Simulation summary

compound	method	remark	energy barrier for interstitial carbon migration parallel to [1-10] [eV]	energy barrier for interstitial carbon migration parallel to [33-2] [eV]
C diffusion along the Σ11 (113)[1-10] symmetric tilt grain boundary in fcc Au	DFT-r2SCAN	this method missed its lab check	0.60	0.79